DFT results

Task: estimate the HSE06 (relaxed in HSE06) result for oxygen vacancy occupied by one hydrogen atom in amorphous InGaZnO4 (quench rate 270 K/ps) (averaged across sites, E_F at the CBM, relative to half the O2 and half the H2 energies) (remark: a learned potential made the glass; not checked against measurements).
Answer: defect formation energy, q = +1 3.16 eV

Q: What does r²SCAN+rVV10//rev-vdW-DF2 give for adsorbed Mo(c-CCHCHCHCH)(CO)2(NO) on Mo(111) (remark: the same calculation in rev-vdW-DF2 missed its lab check)?
A: The formation energy referenced to solid Mo and gas-phase CH4, H2O, NH3 and H2 is 8.28 eV.